DFT results

compound; symmetry; system; theory; remark; result
SrAgCu2Sb2 (10-10) surface; P-3m1; 15.2 Å thick film; WC; -; density of states within about 0.2 eV of the Fermi energy 0.443 states/eV per atom
Ti6NiAs2; -; (10-10) thin film, ~12 Å thick, indexed on the ordered crystal's axes; PBEsol; -; "density of states within about 0.2 eV of the Fermi energy 0.946 states/eV per atom; spin polarisation near the Fermi level 11.96 %; maximum atom-resolved spin moment 0.594 μB"
AuBi; -; (001) thin film, ~12 Å thick, outermost Au replaced by Pd; HSE06; doubtful; density of states within about 0.2 eV of the Fermi energy 0.460 states/eV per atom
Ta3Mo2Fe; P4/mmm; -; HSE06; -; "density of states within about 0.2 eV of the Fermi energy 0.511 states/eV per atom; spin polarisation near the Fermi level 16.79 %; maximum atom-resolved spin moment 2.345 μB"
dicobalt germanide (Co2Ge); P4/nmm; -; LDA; -; "density of states within about 0.2 eV of the Fermi energy 1.153 states/eV per atom; spin polarisation near the Fermi level -73.42 %; maximum atom-resolved spin moment 1.123 μB"
Mg4Cu2Zn; R-3m; -; HSEsol; -; density of states within about 0.2 eV of the Fermi energy 0.251 states/eV per atom
CdSn4Se5; -; (001) thin film, ~15 Å thick ({100} of the parent cubic lattice), outermost Se replaced by Te; r2SCAN; -; density of states within about 0.2 eV of the Fermi energy 0.271 states/eV per atom
Au3Ag8; -; (100) film, about 9 Å thick ({510} on the underlying cubic axes), with Cu for the outermost Ag; HSE06; -; density of states within about 0.2 eV of the Fermi energy 0.215 states/eV per atom
Hf2Sn; I4/mcm; (101) surface, 12.9 Å film; PBEsol; -; density of states within about 0.2 eV of the Fermi energy 0.593 states/eV per atom
Sc4Ir3 (0001) surface; R-3m; 21.9 Å thick film; PBEsol; -; density of states within about 0.2 eV of the Fermi energy 0.560 states/eV per atom
TiNbAlN (11-20) surface; P-6m2; 6.0 Å thick film; GAM; -; density of states within about 0.2 eV of the Fermi energy 0.652 states/eV per atom
Ti5MnRh4 (110) surface; P4/mmm; 8.4 Å thick film; PBEsol; -; density of states within about 0.2 eV of the Fermi energy 0.847 states/eV per atom